Formula; Symmetry; Method; Remark; Undoped Seebeck coefficient with scattering by density of states (300 K) [μV/K]; Undoped Seebeck coefficient with scattering by density of states (600 K) [μV/K]; Undoped Seebeck coefficient with scattering by density of states (900 K) [μV/K]
monoclinic Ag2In2Te3Se; C2; r²SCAN + spin-orbit coupling; The undoped crystal's own electrons and holes change the coefficient by 10 μV/K or more up to 10¹⁸ per cm³ at 600 K and up to 10¹⁹ at 900 K, and the second set's often at heavier doping and lower temperature too. Those values, of which some even have their sign reversed, hang on the gap, and on giving electrons and holes the same relaxation time. r2SCAN usually makes a gap too narrow. HSE06 gives these bands a gap of 0.79 eV; -650; -317; -206